Y2HfC3 (I4/mmm) / r2SCAN / bulk resistivity at room temperature 18 micro-ohm cm
Na3AgBr3I (Pm-3m) / PBEsol / Voigt–Reuss–Hill shear modulus 11.63 GPa / VRH-averaged elastic modulus E 30.39 GPa / stiffness matrix element C11 50.69 GPa / stiffness matrix element C12 14.02 GPa / stiffness matrix element C44 8.50 GPa / ω_max(Γ) of the simulation cell 208.4 cm-1
Sr2Sn (Fm-3m) / r2SCAN / lowest zone-center optical phonon frequency (negative if imaginary) 110.0 cm-1 / lattice thermal conductivity (κ_xx + κ_yy + κ_zz)/3 at 300 K 3.772 W m-1 K-1 / lattice thermal conductivity (κ_xx + κ_yy + κ_zz)/3 at 300 K with one isotope per element 3.852 W m-1 K-1
Sc3CoAu2 (P4/mmm) / r2SCAN / theoretical band-gap energy 0.0 eV
InVSe2 (P-6m2), under +2.25% shear between [0001] and [1-100] / HSE06 / DOS within ~0.2 eV of E_F 0.393 states/eV per atom / average band velocity magnitude at E_F 4.611 10⁵ m/s / strain energy E_s 0.492 meV atom⁻¹ / shear component of the stress tensor 0.323 GPa
CsRbLa2O4 (P-6m2), (0001) biaxial strain, ε = +3% / HSE06+BSE / refractive index at 589 nm including excitonic effects 2.064
BiGaS3 (P2_1/m) / r2SCAN0 / theoretical band-gap energy 3.1 eV
ZrPtZnIn (Imm2) / HSEsol / theoretical band-gap energy 0.0 eV
TiSiO4 (I-4), -1.5% biaxial strain in the (001) plane / rigid-ion Morse (force field) / strain energy E_s 2.568 meV atom⁻¹ / average in-plane stress (σ_xx + σ_yy)/2 (tensile > 0) -1.376 GPa
Li4CuNBrCl (Imm2), (010) biaxial strain, ε = -0.5% / PBEsol / strain energy E_s 0.299 meV atom⁻¹ / average in-plane stress (σ_xx + σ_yy)/2 (tensile > 0) -0.602 GPa
Sc4PSe3 (Pm-3m), (111) biaxial strain, ε = -2% / HSE03 (remark: without LO-TO splitting) / highest phonon wavenumber at q = 0 (without LO–TO splitting) 305 cm-1
CrFe2ScN (P4/mmm) / r2SCAN / enthalpy of formation -0.1 eV/atom
ordered Mg0.5Cd0.5Se (Pc) / PBEsol / enthalpy of formation -0.8 eV/atom
CrMoSi4C6 (P3m1) / r2SCAN / mean atomic volume 11 Å³ per atom
ordered InP0.4As0.6 (Cm) / PET-OMAD-S (machine-learned potential) / lowest zone-center optical phonon frequency (negative if imaginary) 48.60 cm-1
Al2B2N2SbAs (Cm) / PET-OMat-S (machine-learned potential) / mean atomic volume 14 Å³ per atom
Ca2AuGa3 (Cm) / PBEsol / bulk resistivity at room temperature 29 micro-ohm cm
F (P6_3/m), pressure: 2 GPa / evGW@r2SCAN / theoretical smallest direct gap 13.64 eV
CaGeTe2 (P4/mmm) / PBEsol / enthalpy of formation -0.8 eV/atom
Sc4Zr2ZnGaC2 (I4/mmm) / PET-MAD-S 1.6 (machine-learned potential) / enthalpy of formation -0.7 eV/atom
Cu2SnTe3 (Imm2), pressure: 3 GPa / r2SCAN / mean atomic volume 27 Å³ per atom
half-Heusler TiPtGe (F-43m), +2% uniaxial strain along [001] / PBEsol / theoretical smallest direct gap 1.747 eV
zinc blende BeS / GLLB-SC / theoretical band-gap energy 5.0 eV [lab value: band gap = 5.5 eV]
tetragonal MoB, (100) biaxial strain, ε = -0.8% / HSE06 (remark: without LO-TO splitting) / highest phonon wavenumber at q = 0 (without LO–TO splitting) 704 cm-1